| Crystal | Space group | System | Functional | Remark | Result |
|---|---|---|---|---|---|
| (110) rock-salt caesium fluoride surface | Fm-3m, #225 | 6.3 Å thick film | DFT (PBEsol) | - | surface energy 0.30 J/m2 |
| indium(II) telluride (InTe) | - | Br dopant on a Te site (BrTe) in a sheet, substitution level 1/18 | DFT (PBEsol) | doubtful: it includes the strain energy of another functional's geometry | substitution energy E_sub 0.06 eV |